Task: estimate the SevenNet-0 (machine-learned potential) result for Va_Ta (q = 0) in monoclinic TaNbO5 (space group No. 10) (28-atom cell, chemical potentials of the pure elements).
Answer: defect formation energy 17.9 eV

Q: What does PBE+D4 give for Va_Ca (q = 0) in scheelite-type calcium selenate (simulation box of 24 atoms)?
A: The total magnetization of the cell is 2 μB and the max. atomic spin moment m_s is 0.258 μB.